Calculations on Pt<sub>3</sub>Ge [Pm-3m] (on the lattice of Pt3Sn) with AM05 yield an electronic DOS in a window of about ±0.2 eV centered on the Fermi energy of 0.418 states/eV per atom and an average electron speed at the Fermi level of 2.916 10⁵ m/s.

With DFT (r2SCAN), we obtain for rock-salt TiN [Fm-3m] (+1% uniaxial strain along [001]) an electronic DOS in a window of about ±0.2 eV centered on the Fermi energy of 0.415 states/eV per atom, an average electron speed at the Fermi level of 7.191 10⁵ m/s, an energy relative to the unstrained structure of 1.322 meV/atom and an applied uniaxial stress (σ > 0 for tension) of 4.980 GPa.

With DFT (r2SCAN), we obtain for Hf<sub>4</sub>In<sub>2</sub>CN [P-3m1] an electronic DOS in a window of about ±0.2 eV centered on the Fermi energy of 0.340 states/eV per atom.

Calculations on CoAuCu<sub>2</sub>Sn<sub>4</sub> [P3m1] (-3% uniaxial strain along [11-20], other dimensions held) with DFT-PBE yield an electronic DOS in a window of about ±0.2 eV centered on the Fermi energy of 0.399 states/eV per atom, an energy relative to the unstrained structure of 7.499 meV/atom and an applied uniaxial stress (σ > 0 for tension) of -4.084 GPa.

Calculations on CoAgCu<sub>2</sub> [P4/mmm] (at 7.5 GPa) with DFT-PBEsol yield an electronic DOS in a window of about ±0.2 eV centered on the Fermi energy of 0.813 states/eV per atom, a spin polarization ratio near the Fermi energy of -67.26 % and a maximum atom-resolved spin moment of 1.572 Bohr magnetons.

With DFT (LDA), we obtain for AgCuSnSe<sub>3</sub> [Cm] (-1.5% uniaxial strain along [100]) (remark: doubtful) an electronic DOS in a window of about ±0.2 eV centered on the Fermi energy of 0.100 states/eV per atom.

Calculations on Cr<sub>3</sub>MnGaSn [P4mm] with DFT (r2SCAN) yield an electronic DOS in a window of about ±0.2 eV centered on the Fermi energy of 0.794 states/eV per atom.

Calculations on ZnNiBi<sub>2</sub> [P-3m1] with vdW-DF-C09 yield an electronic DOS in a window of about ±0.2 eV centered on the Fermi energy of 0.420 states/eV per atom, an average electron speed at the Fermi level of 6.484 10⁵ m/s, a Hill shear modulus of 33.79 GPa, a Hill-averaged Young's modulus of 88.80 GPa, an elastic modulus C<sub>11</sub> of 124.4 GPa and an elastic modulus C<sub>12</sub> of 64.00 GPa.

Calculations on B2 NiAl with DFT (r2SCAN) yield an electronic DOS in a window of about ±0.2 eV centered on the Fermi energy of 0.400 states/eV per atom and an average electron speed at the Fermi level of 7.226 10⁵ m/s.

With DFT (r2SCAN), we obtain for PbGe<sub>7</sub> [Pmm2] (+4.5% shear strain between [100] and [010]) an electronic DOS in a window of about ±0.2 eV centered on the Fermi energy of 0.042 states/eV per atom, an energy relative to the unstrained structure of 4.896 meV/atom and a shear component of the stress tensor of 1.402 GPa.

Calculations on orthorhombic NiGe (+2% uniaxial strain along [010], other dimensions held) with DFT (LDA) yield an electronic DOS in a window of about ±0.2 eV centered on the Fermi energy of 0.277 states/eV per atom, an energy relative to the unstrained structure of 3.731 meV/atom and an applied uniaxial stress (σ > 0 for tension) of 4.242 GPa.

With DFT-PBEsol, we obtain for Mo3Mn3IrPd [Pm] an electronic DOS in a window of about ±0.2 eV centered on the Fermi energy of 1.158 states/eV per atom.

Calculations on K<sub>2</sub>Mg<sub>5</sub>Sn<sub>3</sub> [I4/mmm] with DFT (LDA) (remark: doubtful) yield an electronic DOS in a window of about ±0.2 eV centered on the Fermi energy of 0.210 states/eV per atom.

Calculations on Ba2LaIrO6 [R-3] with revPBE yield an electronic DOS in a window of about ±0.2 eV centered on the Fermi energy of 0.376 states/eV per atom, a spin polarization ratio near the Fermi energy of -92.95 % and a maximum atom-resolved spin moment of 1.152 Bohr magnetons.

With r2SCAN+rVV10, we obtain for GaBP2 [P-3m1] an electronic DOS in a window of about ±0.2 eV centered on the Fermi energy of 0.280 states/eV per atom.

Calculations on SrPdZnGe<sub>2</sub> [I-4m2] with DFT-PBEsol yield an electronic DOS in a window of about ±0.2 eV centered on the Fermi energy of 0.326 states/eV per atom.

With DFT (r2SCAN), we obtain for Sn2CGe [P-4m2] an electronic DOS in a window of about ±0.2 eV centered on the Fermi energy of 0.094 states/eV per atom, a Hill shear modulus of 46.86 GPa, a Hill-averaged Young's modulus of 117.7 GPa, an elastic modulus C<sub>11</sub> of 143.2 GPa, an elastic modulus C<sub>12</sub> of 41.10 GPa and an elastic modulus C<sub>13</sub> of 55.80 GPa.

Calculations on ZrMoN<sub>2</sub> [P-6m2] (-0.5% biaxial strain in the (0001) plane) with DFT-PBE yield an electronic DOS in a window of about ±0.2 eV centered on the Fermi energy of 0.472 states/eV per atom and an average electron speed at the Fermi level of 2.648 10⁵ m/s.

With SCAN, we obtain for FeCoSi<sub>4</sub> [R-3m] (-2.4% uniaxial strain along [1-100]) an electronic DOS in a window of about ±0.2 eV centered on the Fermi energy of 0.566 states/eV per atom.

With DFT-PBE, we obtain for ordered TiSi<sub>0.75</sub>Ge<sub>0.25</sub> [P2/m] (+1.6% uniaxial strain along [001], other dimensions held) an electronic DOS in a window of about ±0.2 eV centered on the Fermi energy of 0.519 states/eV per atom.

When VPt3 (phase not stated) is measured, the ordered moment is 1 μB (for V, 1.7 K, atomically ordered). Calculations on D022 VPt3 [I4/mmm] with PW91 yield an electronic DOS in a window of about ±0.2 eV centered on the Fermi energy of 0.910 states/eV per atom, an average electron speed at the Fermi level of 3.163 10⁵ m/s, a spin polarization ratio near the Fermi energy of 30.14 % and a maximum atom-resolved spin moment of 0.589 Bohr magnetons.

Calculations on a sheet of Zr2TaNbS4Se4 with DFT (LDA) (remark: doubtful) yield an electronic DOS in a window of about ±0.2 eV centered on the Fermi energy of 0.495 states/eV per atom.

Calculations on Ni3Au3Sn2 [R-3m] (+1.5% biaxial strain in the (11-20) plane) with DFT (r2SCAN) yield an electronic DOS in a window of about ±0.2 eV centered on the Fermi energy of 0.439 states/eV per atom, an energy relative to the unstrained structure of 1.180 meV/atom and a half-trace of the in-plane stress tensor (compression negative) of 0.817 GPa.

With DFT-PBE, we obtain for VMoS<sub>2</sub>Se<sub>2</sub> [P3m1] (on the lattice of NbMoS2Se2) an electronic DOS in a window of about ±0.2 eV centered on the Fermi energy of 0.285 states/eV per atom, a spin polarization ratio near the Fermi energy of -49.28 % and a maximum atom-resolved spin moment of 0.746 Bohr magnetons.

Calculations on Al<sub>3</sub>Ni<sub>2</sub> [R-3m] (+2% biaxial strain in the (11-20) plane) with DFT (LDA) yield an electronic DOS in a window of about ±0.2 eV centered on the Fermi energy of 0.642 states/eV per atom.

With DFT (LDA), we obtain for WTiC [R3m] an electronic DOS in a window of about ±0.2 eV centered on the Fermi energy of 0.697 states/eV per atom and an average electron speed at the Fermi level of 2.693 10⁵ m/s.

With DFT-PBEsol, we obtain for MgGa<sub>2</sub>O<sub>4</sub> [I4/mmm] (remark: doubtful) an electronic DOS in a window of about ±0.2 eV centered on the Fermi energy of 0.224 states/eV per atom.

With DFT (LDA), we obtain for ordered NiGe<sub>0.5</sub>Si<sub>0.5</sub> [Pmc2<sub>1</sub>] an electronic DOS in a window of about ±0.2 eV centered on the Fermi energy of 0.269 states/eV per atom.

With WC, we obtain for fluorite-type CoSi<sub>2</sub> (-4.5% biaxial strain in the (001) plane, other dimensions held) an electronic DOS in a window of about ±0.2 eV centered on the Fermi energy of 0.309 states/eV per atom and an average electron speed at the Fermi level of 7.942 10⁵ m/s.

With DFT-PBEsol, we obtain for ZnGeNAs [P3m1] (at 5 GPa) an electronic DOS in a window of about ±0.2 eV centered on the Fermi energy of 0.490 states/eV per atom.

With DFT-PBE, we obtain for HfMoN<sub>2</sub> [P-6m2] (-3% uniaxial strain along [1-100], other dimensions held) an electronic DOS in a window of about ±0.2 eV centered on the Fermi energy of 0.257 states/eV per atom, an average electron speed at the Fermi level of 2.815 10⁵ m/s, an energy relative to the unstrained structure of 16.73 meV/atom and an applied uniaxial stress (σ > 0 for tension) of -16.61 GPa.

Calculations on In<sub>2</sub>PbP<sub>2</sub> [Cmcm] with DFT-PBE (remark: doubtful) yield an electronic DOS in a window of about ±0.2 eV centered on the Fermi energy of 0.316 states/eV per atom.